Simulation summary

Within GGA-PBE, Sc3W15Au2 [P4/mmm] is found to have a net magnetization of 0.0 μB per atom.

Within r²SCAN, MnFe2Ir2Pt [C2/m] is found to have a D_calc of 14.90 g/cm³, a cohesive energy of 5.72 eV per atom and a Fermi-level density of states of 0.528 per eV per atom.